According to PET-MAD-S 1.6 (machine-learned potential), the ordered Sc0.5In0.5N(11-20) surface (space group R-3m, no. 166) (8.2 Å slab) has a surface energy of 2.40 J/m².
According to PET-OMAD-S+D3(BJ) (machine-learned potential), WMo2S3Se3 (space group Cm, no. 8) has a shear modulus (Hill average) of 47.72 GPa, a Young's modulus (Hill average) of 117.7 GPa and a Poisson's ratio (Hill average) of 0.233.
At the DFT (PBEsol) level, ZrSnGe4Si2O16 (space group Cm, no. 8) shows an electron effective mass of 0.32 electron masses.
At the DFT (PBE) level, MnNiAl intermetallic (space group P63/mmc, no. 194) shows a volume of 12.7 Å³ per atom.